DFT results

crystal & case & method & remark & κ_L reduction at room temperature [%] & increase in thermal resistivity at room temperature [m K/kW] \\
\hline
zinc-blende SiC & Cl_{C}, charge +2, 1 unpaired electron, no free-carrier scattering, 1e20 defects/cm³ & PBEsol (partly with r²SCAN force constants) + T-matrix and Boltzmann transport & the same calculation in r2SCAN missed its lab check on dopants that give free carriers; the defect's scattering is probably a little low; leaves out scattering by the defect's spin or reorientation; may not be converged in the phonon mesh; from a small supercell, whose images affect the defect strongly & 53 & 2.4 \\
β-Ga₂O₃ & Rh_{Ga}, octahedral Ga site, neutral, 1e20 defects/cm³, averaged over directions & PBEsol (partly with r²SCAN force constants) + T-matrix and Boltzmann transport & the same calculation in r2SCAN missed its lab check; probably a little high, from the phonon mesh & 3.7 & 2.3 \\